{"compound": "cubic NbRu2Al", "space_group": "#225", "system": "+1% [111] uniaxial strain", "method": "PBEsol", "frequency of the lowest Γ-point optical mode (negative values denote imaginary frequencies) [cm^-1]": 196.8}
{"compound": "rhombohedral Mg3Al2O6", "space_group": "#160", "method": "PBEsol", "frequency of the lowest Γ-point optical mode (negative values denote imaginary frequencies) [cm^-1]": 80.53, "⟨ε_∞⟩": 3.195, "directionally averaged lattice thermal conductivity κ_L at room temperature [W m⁻¹ K⁻¹]": 11.06, "lattice thermal conductivity perpendicular to the c axis at room temperature [W m⁻¹ K⁻¹]": 13.15, "isotropic average of the lattice thermal conductivity tensor at room temperature in the absence of isotopic disorder [W m⁻¹ K⁻¹]": 11.28, "orientationally averaged refractive index in the long-wavelength limit": 1.787}
{"compound": "cubic Pd3PtSi8", "space_group": "#221", "method": "SevenNet-0 (machine-learned potential)", "frequency of the lowest Γ-point optical mode (negative values denote imaginary frequencies) [cm^-1]": 56.34}
{"compound": "rhombohedral Sn3Si5", "space_group": "#160", "method": "MACE-MPA-0 (machine-learned potential)", "frequency of the lowest Γ-point optical mode (negative values denote imaginary frequencies) [cm^-1]": 49.18}
{"compound": "orthorhombic Pd3Bi", "space_group": "#59", "method": "PBEsol", "frequency of the lowest Γ-point optical mode (negative values denote imaginary frequencies) [cm^-1]": 64.71}
{"compound": "trigonal LiRuF6", "space_group": "#149", "system": "ε_biax = +3% in the (11-20) plane", "method": "r2SCAN", "frequency of the lowest Γ-point optical mode (negative values denote imaginary frequencies) [cm^-1]": 114.8}
{"compound": "orthorhombic SrZn2GaSn", "space_group": "#44", "method": "r2SCAN", "frequency of the lowest Γ-point optical mode (negative values denote imaginary frequencies) [cm^-1]": 57.44}
{"compound": "tetragonal ScInN2", "space_group": "#129", "method": "PBEsol", "frequency of the lowest Γ-point optical mode (negative values denote imaginary frequencies) [cm^-1]": 114.9}